monoclinic HfO2 (P21/c), S on O's site next to interstitial H, on the O site with 3 Hf neighbours at a mean 2.08 Å, net spin 1 μB at charge 0 and 0 μB at charge -1 by HISS (remark: one charge is never the lowest (negative U); such values missed their lab check) => luminescence band width at 0 K for capture of an electron by the defect with charge 0 0.63 eV
bare (010)-oriented β-Ga₂O₃ surface, Si atom (in H8NSi3; bonded to 3 H and N; Si-N 1.84 Å) of reacted trisilylamine (split into H8NSi3 (on Ga and O) and H (on Ga)), surface concentration Γ = 0.73 nm⁻² by r2SCAN ΔSCF on r2SCAN+rVV10 geometries (remark: not checked against measurements; the surface is metastable, as it has a lower form; other products may be lower) => Si 2p3/2 photoelectron binding-energy shift ΔE_b, taking Si bonded to 3 H and N in gaseous SiH₃(NSi₂H₆) as zero 0.44 eV, initial-state effect on the Si 2p3/2 BE shift relative to the Si atom bonded to 3 H and N in SiH₃(NSi₂H₆) vapor 1.55 eV, final-state effect on the silicon 2p3/2 binding-energy shift relative to silicon bonded to 3 H and N in gas-phase SiH₃(NSi₂H₆) -1.11 eV
an extra Sr atom in organosilicate glass (SiCOH) with one methyl group to three Si, charge +2, Fermi level at mid-gap, mean over cells' lowest sites by HSE06 on r2SCAN geometries (remark: not checked against measurements; the glass is a bond-switching model) => E_sol vs. isolated Sr atom -3.48 eV
wurtzite AlN (P63mc), Hf on Al's site, charge -1, spin 1, about Cs symmetry, nucleus: Al with 4 N at 1.81 to 1.90 Å, 3.24 Å from the atom with the most spin, mean of 2 alike by PBEsol on HSE06 geometries (remark: the ground state is unsure) => integrated spin magnetization in the atom's Voronoi volume 0.020 electrons
first transition state for wet H₃PO₄ cleavage of the Si-O bond in Si(CH₃)(OH)₂-OSiH₃, a low-k organosilicate cluster model, in water, 1 further explicit water, etchant at 1 mol/L, associative path; at this point: Si-O forms and H transfer by ωB97M-V/SMD//B3LYP-D4 => bond order (Wiberg) of the Si–O linkage to the departing fragment 0.49, IAO charge on the central Si atom 1.81 e, IAO charge on the leaving O -0.85 e, Wiberg bond index (WBI) for the incipient Si–O bond 0.17
amorphous In-Ga-Zn oxide (In:Ga:Zn = 5:1:3), O atom (neighbours Zn at 1.93 Å (which has 4 O), Zn at 1.98 Å (4 O), Zn at 2.00 Å (4 O), In at 2.35 Å (5 O); 3.05 Å from the defect) at an O vacancy holding one H (charge +1; as H on metal; the missing O was bonded to 3 In and 1 Zn; nearest metals Zn at 1.9 Å, In at 2.1 Å, In at 2.2 Å, In at 2.8 Å and Zn at 3.0 Å) by LAK on r2SCAN geometries (remark: such values missed their lab check; a learned potential made the glass) => electric quadrupole coupling constant C_Q of the O-17 nucleus 5.09 MHz, η_Q 0.48
one H_Si substitutional defect at 0.3 Å depth under the C49-TiSi₂(021) surface with Si termination, axes a < c < b, H sits at the side of the vacancy, whose formation is included by rev-vdW-DF2 (remark: this method missed its lab check on pure metals; the real surface would probably be partly covered by its own adatoms) => E_subst(H_Si) relative to ½ H₂(g) and Si(s) 0.46 eV, E_segr from a like site at 5.1 Å depth to this site (negative if exothermic) -1.40 eV
second transition state in the aqueous cleavage of the Ti-O bond of Ti(OSiH3)2(OH)-OSiH3 (a cluster model of a silicate of Ti) by F⁻, 3 further explicit waters, etchant at 1 mol/L, a path on which the metal first binds the new group; at this point: H transfer by B3LYP-D4/C-PCM => interatomic distance r(Ti-O) for the bond to the departing group 2.089 Å, magnitude of the imaginary wavenumber 400 cm⁻¹